* C₇H₄Ag₂O₆S (space group P1̄, no. 2): r2SCAN+rVV10 bulk modulus B0 36 GPa